Calculated properties

## TlGaSe2 (I4/mcm)
r2SCAN+rVV10 results
elastic shear modulus: 18 GPa
E: 46 GPa

## laurionite-type SrOHI
r²SCAN results
bulk elastic modulus: 26 GPa

## ZnMgO2 (R-3m, No. 166)
HSE results
E_form: -2.11 eV per atom

## Pd2MnSn (Fm-3m), (331) surface
r²SCAN results
work function φ: 4.26 eV